Simulation summary

r2SCAN+rVV10 run on O/Ru(0001) at θ = 1/4 ML, hcp hollow sites, (2×2), band of the symmetric Ru-C stretch of CH3 bonded to three Ru (one mode per cell) at the reacting site after the step AlMe3 → AlMe2* + Me*, cell area 1.0 nm² (remark: such values missed their lab check in r2SCAN+rVV10; the product may have lower forms) finished: harmonic wavenumber = 369 cm-1, harmonic wavenumber with D in place of H = 348 cm-1
rev-vdW-DF2 run on α-cristobalite SiO2(101) with a single-silanol density of 4.9 nm⁻², band of the Si-O stretch of OH bonded to Si (mixed with the motion of the slab's own bonds; the lower in wavenumber of 2 such; one mode per cell) at the reacting site after the step O-Ru(C5H5)* + H2O → O-Ru(OH)* + CpH (earlier: RuCp2 binds at O-H and loses Cp as CpH), cell area 1.6 nm² (remark: such values missed their lab check in r2SCAN+rVV10; the product may have lower forms) finished: harmonic wavenumber = 919 cm-1
PBEsol at r2SCAN's lattice run on o-HfO2 (Pca2_1, No. 29), titanium incorporated on the hafnium sublattice neighboring a native oxygen interstitial, charge +2, at a 3-fold site of O, C1 symmetry, local vibrational mode: the highest of 2, mainly a stretch of O-O (remark: its lab check passed, but had no case like this) finished: harmonic wavenumber = 911 cm-1
r2SCAN+rVV10 run on hydroxylated α-Al2O3(0001) with a bridging OH density of 15.3 nm⁻², band of the bend of OH bonded to two Al and Hf (the higher in wavenumber of 2 such; one mode per cell) at the reacting site after the step O-H* + O-Hf(OH)3* → (O)2Hf(OH)2* + H2O (earlier: HfCl4 binds at O-H and loses Cl as HCl, then H2O replaces the grafted group's Cl with OH, releasing HCl (three times)), cell area 1.4 nm² (remark: such values missed their lab check in r2SCAN+rVV10; the product may have lower forms) finished: harmonic wavenumber = 1051 cm-1, harmonic wavenumber with D in place of H = 788 cm-1
rev-vdW-DF2 run on otherwise H-passivated Si(001)-(2×1) surface, band of the rock of GeH3 bonded to Si (mixed with the rock of GeH3 bonded to Ge; motion of the slab's own bonds; 2 modes per cell) at the reacting site after the step Ge2H6(g) → GeH3* + GeH3* (at the two atoms of one dimer (bare Si and bare Ge)), cell area 2.4 nm² (remark: the product may have lower forms) finished: harmonic wavenumber (intensity-weighted mean) = 455 cm-1
rev-vdW-DF2 run on clean Mo(110) surface, band of the skeletal bend at CH bonded to two C and three Mo (mixed with the symmetric Mo-C stretch of CH bonded to two C and three Mo; the 4th highest in wavenumber of 5 such; one mode per cell) at the reacting site after the step Pt(MeCp)Me3 → Pt(MeCp)Me2* + Me*, cell area 1.1 nm² (remark: such values missed their lab check in r2SCAN+rVV10; other bonds also changed, which the equation doesn't show; the product may have lower forms) finished: harmonic wavenumber = 360 cm-1
r2SCAN meta-GGA run on zincblende InP, oxygen incorporated on the phosphorus sublattice neighboring phosphorus on the indium site, charge +3, C3v symmetry, local vibrational mode: the 3rd highest of 5 found about its light atoms (remark: may lie within the host's longitudinal optical band) finished: harmonic wavenumber = 361 cm-1, harmonic wavenumber (64-site cell, one k-point) = 359 cm-1, harmonic wavenumber (¹⁸O in place of ¹⁶O at the defect's O) = 359 cm-1